First-principles data

At the HSE06 hybrid DFT level, Ti substituting for Mg in MgO (space group Fm-3m) (net magnetization 1 μB (q = +1), 2 μB (q = 0)) (remark: such energies were too low in their lab check) shows a vertical luminescence energy for conduction-band electron capture, initial defect charge +1 of 0.27 eV, a vertical photoionisation energy for electron release from charge state 0 of 2.89 eV, a vertical emission energy for radiative capture of a hole by the defect in charge state 0 of 3.65 eV and a vertical photoionization energy for hole emission from charge state +1 of 6.27 eV.
At the RPBE on rescaled rev-vdW-DF2 geometries level, one Pd atom filling a monovacancy 4.4 Å beneath the W(110) surface (remark: the same calculation in rev-vdW-DF2 missed its lab check on pure metals) shows a formation energy of substitutional Pd on the W site (referenced to the elemental solids) of 1.25 eV.
At the r2SCAN meta-GGA level, a single O atom inserted into amorphous Ni55W45 (in one cell, at the highest saddle of the easiest endless path, with nearby atoms Ni 1.85, W 2.04, W 2.05, W 2.07, Ni 2.14, W 2.49 Å away) (remark: a learned potential made the glass) shows a Bader charge QB of oxygen of -1.21 e, an approximate volume change per added O atom of 8.2 Å³ and a largest displacement of any host atom (here Ni) of 0.52 Å.
According to r2SCAN with a full core hole, an O atom (neighbours Ga at 1.87 Å (which has 5 O), Ga at 1.92 Å (3 O), Zn at 1.93 Å (4 O); 3.07 Å from the defect) at an O vacancy (charge 0; the missing O was bonded to 3 Ga; nearest metals Ga at 1.6 Å, Ga at 1.7 Å, Ga at 2.4 Å, Ga at 2.8 Å and Zn at 3.1 Å) in amorphous GaZnO_x (Ga/Zn = 2/1) (broadened by 1 eV, energy scale aligned to the experimental peak of ZnO) (remark: such values missed their lab check; a learned potential made the glass; includes a lasting rearrangement of the glass) has an O K-edge XANES onset energy at σ = 0.25 Mb of 531.98 eV, an O K-edge XAS intensity-weighted average energy (IWAE, 528–548 eV) of 538.81 eV, a 1st peak energy in O K-XANES (of 3 peaks) of 534.6 eV, a photon energy of O K-edge absorption peak 2 of 3 of 537.6 eV and a position of the 3rd of 3 oxygen K-edge X-ray absorption peaks of 540.7 eV.
According to CCSD(T)//ωB97X-D3(BJ), Si(CH3)2(NH2)2 + NH3 → Si(CH3)(NH2)3 + CH4 (gas-phase protonolysis) (remark: the same calculation in ωB97M-V missed its lab check on activation energies) has an activation enthalpy at 298 K relative to the separated reactants on the singlet surface of 178.3 kJ mol⁻¹.
At the collision-limit rate theory on r2SCAN-D4//ωB97X-D3(BJ) level, the gas-phase protolysis InCl2F + HF → InClF2 + HCl (remark: the same calculation in ωB97M-V missed its lab check on rates; no saddle was found, and the real rate may be far lower) shows a log10 of an upper limit on the rate constant (cm³ molecule⁻¹ s⁻¹) at 100 °C in the high-pressure limit of -16.6, a log10 of an upper limit on the rate constant (cm³ molecule⁻¹ s⁻¹) at 200 °C in the high-pressure limit of -15.0, a log10 of an upper limit on the rate constant (cm³ molecule⁻¹ s⁻¹) at 300 °C in the high-pressure limit of -13.9 and a log10 of an upper limit on the rate constant (cm³ molecule⁻¹ s⁻¹) at 400 °C in the high-pressure limit of -13.2.
According to one-shot HSE06 on r2SCAN+rVV10 orbitals and geometries, a free-standing (-111) slab of monoclinic (P21/c) Hf0.5Zr0.5O2 with 6 cation layers (alternating Hf and Zr layers, bare, 2 Sc and 1 V_O per 44 Å² cell with Sc substituted for Hf, dopants in the outermost cation layer) (remark: not checked against measurements; the k-mesh can miss a band edge) has an ionisation potential of the dopant-side surface of 6.76 eV, an ionisation potential of the surface furthest from the dopants of 7.59 eV, an electron affinity (E_vac − EC), near-dopant face of 1.61 eV, an EEA at the face opposite the dopant side of 2.45 eV and a calculated bandgap (counting any surface states) of 5.14 eV.
According to r2SCAN on HSE06 geometries, a substitutional Cr dopant in cubic diamond (C) (charge -1, spin 1/2, about D2d symmetry, nucleus: C with 4 C at 1.50 to 1.56 Å, 2.56 Å from the atom with the most spin, mean of 4 alike) (remark: in a test radical the isotropic part was over 25% off the all-electron value) has a ¹³C Fermi contact term a of 36.0 MHz and a dipolar ¹³C hyperfine coupling constant T (A∥ = a_iso + 2T) of 2.16 MHz.
According to PBEsol on HSE06 geometries, Pb substituting for Zr in monoclinic ZrO2 (space group P2_1/c) (charge -1, spin 1/2, about C1 symmetry, nucleus: Pb with 7 O at 2.17 to 2.48 Å, part of the defect and with the most spin) (remark: this charge is never the stable one) has a Voronoi atomic spin population ρ of 0.285 electrons.
At the PBEsol on r2SCAN+rVV10 geometries level, a hexagonal wurtzite Al0.67Sc0.33N(0001) slab between the Ti-terminated (111) surfaces of two TiN electrodes shorted together (8 cation planes thick, ordered alloy with zigzag chains of the rarer cation, rock-salt TiN strained to fit the film, abrupt single-domain model, with 1 N removed and 1 O added for each outermost cation at its top interface, polarized toward the top interface) (remark: not checked against measurements; the electrode is strained by up to 5.6%; includes any change in the interface's reconstruction) shows an energy change from the stoichiometric interface, relative to N2 and O2 at 0 K, uncorrected of -2.43 eV per N replaced.
According to PBE0-D3(BJ)//ωB97X-D3(BJ), the gas-phase protolysis Ta(CH3)3Cl2 + HBr → Ta(CH3)2BrCl2 + CH4 (remark: the same calculation in ωB97M-V missed its lab check on activation energies) has an activation enthalpy at 298 K relative to the separated reactants on the singlet surface of 16.2 kJ mol⁻¹.
According to r2SCAN molecular dynamics, the recoil ejection of O from the surface of chlorinated monoclinic HfO2(-111), with 2.3 terminal Cl and 6.9 bridging Cl per nm² (kick along the outward normal to the O atom, which has 4 O-Hf bonds to the surface and lies 3.14 Å below the highest atom, 1.31 nm² cell at 0 K, one trajectory after a recoil of 13.65 eV) has an upward displacement of the O atom at 4.25 fs of 0.54 Å, an upward displacement of the O atom at 8.78 fs of 1.07 Å, an upward displacement of the O atom at 13.02 fs of 1.52 Å, an upward displacement of the O atom at 19.13 fs of 2.05 Å, an upward displacement of the O atom at 26.32 fs of 2.58 Å and an upward displacement of the O atom at 32.56 fs of 3.02 Å.